| Formula | Symmetry | System | Method | Result |
|---|---|---|---|---|
| rhombohedral AlMgSbTe | R3m | temperature: 300 | r2SCAN+rVV10 | LTC in the direction of easiest heat flow at 300 K from the phonon Boltzmann equation at the r2SCAN level 18.70 W/m·K; direction-averaged phonon thermal conductivity of the isotopically pure crystal at 300 K from the Boltzmann transport equation with r2SCAN 17.49 W/m·K; relative weight of four-phonon processes in the scattering of heat-conducting phonons at 300 K from r2SCAN with van der Waals interactions 19 %; cutoff MFP giving half of the total lattice thermal conductivity at 300 K by the BTE with the r2SCAN meta-GGA 90.8 nm; r2SCAN phonon thermal conductivity in the a direction at 300 K from Boltzmann transport theory 18.70 W/m·K; lattice thermal conductivity along the b axis at 300 K (BTE, r2SCAN) 18.70 W/m·K |
| monoclinic Au2SbAsTe2 | Cc | temperature: 300 | r2SCAN+rVV10 | LTC in the direction of easiest heat flow at 300 K from the phonon Boltzmann equation at the r2SCAN level 3.37 W/m·K; direction-averaged phonon thermal conductivity of the isotopically pure crystal at 300 K from the Boltzmann transport equation with r2SCAN 2.53 W/m·K; Γ_4ph/Γ_total of heat-carrying phonons at 300 K (r2SCAN, BTE) 8.9 %; cutoff MFP giving half of the total lattice thermal conductivity at 300 K by the BTE with the r2SCAN meta-GGA 43.8 nm; r2SCAN phonon thermal conductivity in the a direction at 300 K from Boltzmann transport theory 3.07 W/m·K; lattice thermal conductivity along the b axis at 300 K (BTE, r2SCAN) 1.37 W/m·K |